We ran LDA on In3AsSb2 (Cm) (Cm order) (remark: doubtful: it includes the strain energy of another functional's geometry) and found that its energy relative to the ordered Imm2 structure is -0.002 meV/atom.

When C1 Hf1 N2 Zr2 (#15) is calculated with LDA (remark: doubtful: it includes the strain energy of another functional's geometry), the energy relative to the ordered Imm2 structure is -1.236 meV/atom.

We ran GFN1-xTB (tight binding) on SnGeSi4 (C2221) and found that its energy relative to the ordered Imm2 structure is -47.19 meV/atom.

We ran PBE on As2 Ga3 P1 (#8) and found that its energy relative to the ordered Imm2 structure is 2.056 meV/atom.

We ran PBE on TiWTaC3 (C2/c) (remark: doubtful: it includes the strain energy of another functional's geometry) and found that its energy relative to the ordered Imm2 structure is -0.708 meV/atom.

We ran revTPSS on Ga2AlP3 (Cc) (remark: doubtful: it includes the strain energy of another functional's geometry) and found that its energy relative to the ordered Imm2 structure is -0.034 meV/atom.

When Al3 As1 P2 (#8) is calculated with LAK (remark: doubtful: it includes the strain energy of another functional's geometry), the energy relative to the ordered Imm2 structure is 2.250 meV/atom.

When gallium aluminum nitride (Ga<sub>2</sub>AlN<sub>3</sub>) (#8) is calculated with PBE, the energy relative to the ordered Imm2 structure is 2.084 meV/atom.

When Sc3InAlN5 (C2/m) is calculated with WC (remark: doubtful: it includes the strain energy of another functional's geometry), the energy relative to the ordered Imm2 structure is -15.02 meV/atom.

We ran PBEsol on titanium vanadium tungsten nitride (TiVW<sub>2</sub>N<sub>2</sub>) (#21) (remark: doubtful: it includes the strain energy of another functional's geometry) and found that its energy relative to the ordered Imm2 structure is -3.525 meV/atom.

When Ge1 Sc2 Se2 Te2 (#5) (C2 site ordering) is calculated with PBE (remark: doubtful: it includes the strain energy of another functional's geometry), the energy relative to the ordered Imm2 structure is -2.162 meV/atom.

When Zn3S2Se (Cm) (Cm order) is calculated with PET-OMAD-S (machine-learned potential), the energy relative to the ordered Imm2 structure is 2.310 meV/atom.